DFT results

bare Ru(0001), H2 adsorbed on a full inhibitor layer of 1-hexyne (bound by BuCCH → C6H9* + ½ H2; 6.3 per nm²), 1.57 nm² cell by r2SCAN+rVV10 (remark: this method missed its lab check on layers' densities and losses) => molecular adsorption energy (negative if bound) -0.04 eV
bare Cu(111), reaction HfCp(OMe)3 → Hf(OMe)3* + C5H5* (HfCp(OMe)3 = (cyclopentadienyl)trimethoxohafnium), 0.88 nm² cell, gas at 10 Pa by transition-state theory on rev-vdW-DF2//r2SCAN+rVV10 (remark: this method missed its lab check on sticking probabilities; crowded by its periodic images) => log10(k_rev/s⁻¹) at 250 °C -0.8
methylated amorphous SiO₂ with 2.8 × 10¹⁴ Si-CH₃/cm² and 1.4 × 10¹⁴ OH/cm² (SiOCH model), tris(tert-butoxy)(hydroxy)silane adsorbed on a full inhibitor layer of (dimethylamino)trimethylsilane (bound by SiMe3(NMe2) + H* → SiC3H9* + C2H7N; 0.7 per nm²), 1.45 nm² supercell by transition-state theory on optB88-vdW//r2SCAN+rVV10 (remark: not checked against measurements; one patch of a glass that a learned potential made; the slab may have a lower form; with estimated vibrations) => Arrhenius E_des for intact molecular desorption at 250 °C 1.16 eV, common logarithm of k_des in s⁻¹ for the molecularly adsorbed species leaving intact at 150 °C 5.8, common logarithm of k_des in s⁻¹ for the molecularly adsorbed species leaving intact at 250 °C 8.5, common logarithm of k_des in s⁻¹ for the molecularly adsorbed species leaving intact at 350 °C 10.3
bare TiN(100), bis(cyclopentadienyl)nickel adsorbed on a full inhibitor layer of aniline (bound by aniline → C6H6N* + ½ H2; 4.5 per nm²), less one molecule per cell,, 1.78 nm² cell by transition-state theory on r2SCAN+rVV10 (remark: not checked against measurements; with estimated vibrations) => Arrhenius E_des for intact molecular desorption at 250 °C 0.58 eV, base-10 logarithm of the Arrhenius A factor for non-dissociative desorption in s⁻¹ at 250 °C 16.7, common logarithm of k_des in s⁻¹ for the molecularly adsorbed species leaving intact at 150 °C 9.7, common logarithm of k_des in s⁻¹ for the molecularly adsorbed species leaving intact at 250 °C 11.1, common logarithm of k_des in s⁻¹ for the molecularly adsorbed species leaving intact at 350 °C 12.0
bare W(110), dimethylbis(methylcyclopentadienyl)hafnium adsorbed on a full inhibitor layer of acetylacetone (enol) (bound by Hacac → C5H7O2* + ½ H2; 2.7 per nm²), less one molecule per cell,, 1.48 nm² cell, gas at 10 Pa by transition-state theory on r2SCAN+rVV10 (remark: not checked against measurements; with estimated vibrations) => lg θ_eq for molecular adsorption at 250 °C, with no reactions considered 0.0
amorphous HfO2 with 6.7 OH per nm², tetrakis(dimethylamido)hafnium adsorbed on a full inhibitor layer of CF3C2H4SH (bound by CF3C2H4SH + OH* → C3H4SF3* + H2O; 3.3 per nm²), less one molecule per cell,, 1.19 nm² cell by ωB97M-V//r2SCAN+rVV10 (remark: not checked against measurements; one patch of a glass that a learned potential made) => molecular adsorption energy (negative if bound) -1.07 eV
β-Si₃N₄(0001) surface terminated with 6.0 Si-H and 6.0 NH groups per nm², reaction Si-H* + MoCl5 → Si-Cl* + MoHCl4, 1.50 nm² supercell by rev-vdW-DF2//r2SCAN+rVV10 (remark: r2SCAN+rVV10 missed its lab check on barriers; includes a rearrangement of the surface; the adsorbed molecule has a nearly broken bond) => reaction barrier from the adsorbed state 0.83 eV
Si(100)-(2×1), with one Cl on each dimer atom, reaction Cl* + MoOCl4 → MoOCl5* (bound by one of its O in the place of that Cl), 1.18 nm² cell, gas at 10 Pa by transition-state theory on rev-vdW-DF2//r2SCAN+rVV10 (remark: this method missed its lab check on sticking probabilities; with estimated vibrations) => log10 of the rate constant from the adsorbed state in s⁻¹ at 250 °C 2.6